MACE-MPA-0 (machine-learned potential) predicts that the (010) surface of monoclinic Hg3ZnS4 (space group Cm) (8.1 Å thin film) has a surface energy σ of 0.2 J/m².
HSE06 predicts that the (11-20) surface of rhombohedral SrCa2Zn2Si2 (space group R-3m) (10.4 Å thin film) has a work function of 3.3 eV.